First-principles data

crystal & space group & system & method & remark & result & expt. \\
\hline
Pt$_5$Se$_6$Te$_4$ & P$\bar{3}$m1 & gallium incorporated on the platinum sublattice (Ga$_\text{Pt}$) (next to 3 Se and 3 Te), 1 in 20 & HSE06+D3(BJ) & - & density of states within about 0.4 eV of the Fermi level 0.207 states/eV per atom & - \\
beta-MoB$_2$ & - & palladium incorporated on the molybdenum sublattice (Pd$_\text{Mo}$), 7.14% Pd & HISS & - & density of states within about 0.4 eV of the Fermi level 0.187 states/eV per atom & - \\
Hf$_3$TaN$_4$ & Pmm2 & zirconium incorporated on the hafnium sublattice (Zr$_\text{Hf}$) (site 2 of 3), 1 in 12 & DFT-r2SCAN & - & density of states within about 0.4 eV of the Fermi level 0.311 states/eV per atom & - \\
Sr$_2$MgAl$_7$ & P$\bar{4}$m2 & silicon incorporated on the aluminum sublattice (Si$_\text{Al}$) (site 3 of 5), 1 in 28 & DFT (LDA) & - & density of states within about 0.4 eV of the Fermi level 0.292 states/eV per atom & - \\
Mg3Tl2Ga3 & C2/m & - & WC & - & density of states within about 0.4 eV of the Fermi level 0.380 states/eV per atom & - \\
ScHf$_3$Te$_8$ & C2/m & neutral scandium interstitial (Sc$_\text{i}$), 24-atom cell & MS-PBEl & - & density of states within about 0.4 eV of the Fermi level 0.257 states/eV per atom & - \\
L12 Fe$_3$Ga & Pm$\bar{3}$m & - & HSE12s & doubtful: the run may have ended in a false, metastable or unconverged electronic or spin state & density of states within about 0.4 eV of the Fermi level 0.520 states/eV per atom; spin polarisation near the Fermi level -57.68 %; largest spin moment on one atom 3.103 μB & Fe3Ga (Fm-3m): ordered moment 2.18 μB (for Fe, 298 K, site D) \\
Te & Pm$\bar{3}$m & substitutional antimony (Sb$_\text{Te}$), 1 in 64 & r2SCAN+rVV10 & - & density of states within about 0.4 eV of the Fermi level 0.565 states/eV per atom & - \\